## silicon dangling bond back-bonded to three oxygen atoms near the interface of SiO2 with Si0.75Ge0.25(110) coherently strained to Si, 4.3 Å into the amorphous SiO2 from interface 2, total charge 0, reaction: Si-H → bare Si + H on a nearby anion
HISS + transition-state theory with a kT/h prefactor results
remark: one path at one site in one model; the products have a lower arrangement; the same calculation in HSE06 missed its lab check
log10 of the backward rate constant in s⁻¹, including ZPE correction, at 125 °C: 4.2
log10 of the backward rate constant in s⁻¹, including ZPE correction, at 400 °C: 8.0

## threefold-coordinated Si atom bonded to one Ge, one O and one Si near the interface of SiO2 with Si0.5Ge0.5(001) pseudomorphically strained to Si, 0.7 Å into the Si0.5Ge0.5 from interface 2, total charge 0, reaction: Si• + H2O → Si-OH + H
r²SCAN + transition-state theory with a kT/h prefactor results
remark: one path at one site in one model; the released atom ends up bonded, not free; the bonds that change differ from those named; only one step of a longer route, starting from an intermediate; not checked against measurements
log10 of the backward rate constant in s⁻¹, including ZPE correction, at 125 °C: 3.5
log10 of the backward rate constant in s⁻¹, including ZPE correction, at 400 °C: 7.5

## regular Al-O bond near the interface of Al2O3 on As-terminated In0.5Ga0.5As(001), 1.0 Å into the amorphous Al2O3 from interface 1, the upper As-terminated (001) face of In0.5Ga0.5As against Al2O3, total charge 0, reaction: Al-O + NH3 → Al-NH2 + H-O
HSE06 + transition-state theory with a kT/h prefactor results
remark: one path at one site in one model; the bonds that change differ from those named; an end point may not be fully relaxed; the products have a lower arrangement; not checked against measurements
log10 of the backward rate constant in s⁻¹, including ZPE correction, at 125 °C: 9.5
log10 of the backward rate constant in s⁻¹, including ZPE correction, at 400 °C: 11.1

## near-interface Si dangling bond with three O back-bonds at SiO2/Si(001), 3.1 Å into the amorphous SiO2 from interface 1, total charge 0, reaction: Si• + NH3 → Si-NH2 + H
LC-ωPBE + transition-state theory with a kT/h prefactor results
remark: one path at one site in one model; the bonds that change differ from those named; the products have a lower arrangement; not checked against measurements
log10 of the backward rate constant in s⁻¹, including ZPE correction, at 125 °C: 6.3
log10 of the backward rate constant in s⁻¹, including ZPE correction, at 400 °C: 9.2

## O vacancy in the near-interface region of SiO2 on polar-face 4H-SiC, 5.2 Å into the amorphous SiO2 from interface 1, the Si face, (0001), of 4H-SiC against SiO2, total charge +1, reaction: Si-H-Si → Si-Si + H on a nearby anion
HISS + transition-state theory with a kT/h prefactor results
remark: one path at one site in one model; the products have a lower arrangement; not checked against measurements
log10 of the backward rate constant in s⁻¹, including ZPE correction, at 125 °C: -4.6
log10 of the backward rate constant in s⁻¹, including ZPE correction, at 400 °C: 2.8

## missing N atom near the interface of an Al2O3 film on GaN(0001), 6.1 Å into the GaN from interface 2, the N face, (000-1), of GaN against Al2O3, total charge +2, reaction: H in the N vacancy → the vacancy + H on a nearby anion
HSE06 + transition-state theory with a kT/h prefactor results
remark: one path at one site in one model; the products have a lower arrangement; not checked against measurements
log10 of the backward rate constant in s⁻¹, including ZPE correction, at 125 °C: 2.4
log10 of the backward rate constant in s⁻¹, including ZPE correction, at 400 °C: 6.9

## V_O defect in the interface region of a-Al2O3 on a-SiO2, 6.1 Å into the amorphous SiO2 from interface 1, total charge 0, reaction: among the atoms of Si-Si + a free H atom, a step that forms Si-H
HISS + transition-state theory with a kT/h prefactor results
remark: one path at one site in one model; a more direct path may be much lower; not checked against measurements
log10 of the backward rate constant in s⁻¹, including ZPE correction, at 125 °C: -30.3
log10 of the backward rate constant in s⁻¹, including ZPE correction, at 400 °C: -12.4

## oxygen vacancy near the a-SiO2/β-Ga2O3(-201) interface, 6.1 Å into the β-Ga2O3 from interface 1, total charge 0, reaction: the O vacancy + H2 → 2 H on its cations
HSE06 + transition-state theory with a kT/h prefactor results
remark: one path at one site in one model; the H2 is bound to the site; not checked against measurements
log10 of the backward rate constant in s⁻¹, including ZPE correction, at 125 °C: -8.1
log10 of the backward rate constant in s⁻¹, including ZPE correction, at 400 °C: 0.7

## Si dangling-bond defect of the Si_2O≡Si type near the interface of Al2O3 on Si(001), 0.6 Å into the Si from interface 1, the upper (001) face of Si against Al2O3, total charge 0, reaction: among the atoms of Si-H + HCl, a step that breaks Si-H and O-H and forms Si-Cl, Al-O and H-H
HISS + transition-state theory with a kT/h prefactor results
remark: one path at one site in one model; a more direct path may be much lower; the products have a lower arrangement; not checked against measurements
log10 of the backward rate constant in s⁻¹, including ZPE correction, at 125 °C: 4.0
log10 of the backward rate constant in s⁻¹, including ZPE correction, at 400 °C: 7.9

## a Ge dangling bond (backed by three Ge) near the interface of GeO2 on Ge(001), 0.9 Å into the Ge from interface 1, total charge 0, reaction: Ge-Cl + H2O → Ge-OH + HCl
RPBE + transition-state theory with a kT/h prefactor results
remark: one path at one site in one model; the products have a lower arrangement; not checked against measurements
log10 of the backward rate constant in s⁻¹, including ZPE correction, at 125 °C: 10.0
log10 of the backward rate constant in s⁻¹, including ZPE correction, at 400 °C: 11.4

## Si₂Ge-back-bonded Ge dangling bond near the interface of SiO2 with strain-free Si0.25Ge0.75(001), 0.9 Å into the Si0.25Ge0.75 from interface 1, total charge 0, reaction: Ge• + H2O → Ge-OH + H
HISS + transition-state theory with a kT/h prefactor results
remark: one path at one site in one model; the released atom ends up bonded, not free; the products have a lower arrangement; not checked against measurements
log10 of the backward rate constant in s⁻¹, including ZPE correction, at 125 °C: 7.0
log10 of the backward rate constant in s⁻¹, including ZPE correction, at 400 °C: 9.6

## regular Al–O bond near the a-Al2O3/monolayer WSe2 interface, 1.8 Å into the amorphous Al2O3 from interface 1, total charge 0, reaction: among the atoms of Al-O + H2, a step that breaks Al-O and H-H and forms Al-H, Al-O and O-H
HSE06+D3(BJ) + transition-state theory with a kT/h prefactor results
remark: one path at one site in one model; a more direct path may be much lower; an end point may not be fully relaxed; the path dips below its end; not checked against measurements
log10 of the backward rate constant in s⁻¹, including ZPE correction, at 125 °C: 2.2
log10 of the backward rate constant in s⁻¹, including ZPE correction, at 400 °C: 6.8

## an O vacancy near the interface of amorphous Al2O3 on SnO(001), 2.7 Å into the amorphous Al2O3 from interface 1, total charge 0, reaction: the O vacancy + H2 → 2 H on its cations
HISS + transition-state theory with a kT/h prefactor results
remark: one path at one site in one model; the products have a lower arrangement; not checked against measurements
log10 of the backward rate constant in s⁻¹, including ZPE correction, at 125 °C: -8.7
log10 of the backward rate constant in s⁻¹, including ZPE correction, at 400 °C: 0.4

## N vacancy near the interface of SiO2 on the polar faces of GaN, 0.7 Å into the GaN from interface 2, the N face, (000-1), of GaN against SiO2, total charge +1, reaction: among the atoms of the N vacancy + H2, a step that breaks Ga-H and Si-H and forms Ga-H and Si-H
HISS + transition-state theory with a kT/h prefactor results
remark: one path at one site in one model; a more direct path may be much lower; the products have a lower arrangement; not checked against measurements
log10 of the backward rate constant in s⁻¹, including ZPE correction, at 125 °C: 8.5
log10 of the backward rate constant in s⁻¹, including ZPE correction, at 400 °C: 10.5

## regular Si-O bond near the Si4O5N2/Si(001) interface, 1.4 Å into the amorphous Si4O5N2 from interface 1, total charge 0, reaction: among the atoms of Si-O + H2, a step that breaks H-H and forms Si-H and O-H
RPBE + transition-state theory with a kT/h prefactor results
remark: one path at one site in one model; a more direct path may be much lower; the products have a lower arrangement; not checked against measurements
log10 of the backward rate constant in s⁻¹, including ZPE correction, at 125 °C: 2.2
log10 of the backward rate constant in s⁻¹, including ZPE correction, at 400 °C: 6.8

## Si dangling-bond defect of the Si_2O≡Si type near the interface of HfO2 on Si(001), 0.6 Å into the Si from interface 2, the lower (001) face of Si against HfO2, total charge 0, reaction: Si• + H2O → Si-OH + H
RPBE + transition-state theory with a kT/h prefactor results
remark: one path at one site in one model; the released atom ends up bonded, not free; more than one step, with one saddle converged; not checked against measurements
log10 of the backward rate constant in s⁻¹, including ZPE correction, at 125 °C: -0.5
log10 of the backward rate constant in s⁻¹, including ZPE correction, at 400 °C: 5.2

## an O vacancy near the interface of Al-doped HfO2/SiO2 on Si(001), 0.8 Å into the amorphous SiO2 from interface 2, the first interface of SiO2 with HfO2, total charge 0, reaction: Si-Si + a free H atom → Si• + H-Si, or a bridge of H
r²SCAN + transition-state theory with a kT/h prefactor results
remark: one path at one site in one model; may include a change elsewhere in the stack; not checked against measurements
log10 of the backward rate constant in s⁻¹, including ZPE correction, at 125 °C: 3.3
log10 of the backward rate constant in s⁻¹, including ZPE correction, at 400 °C: 7.4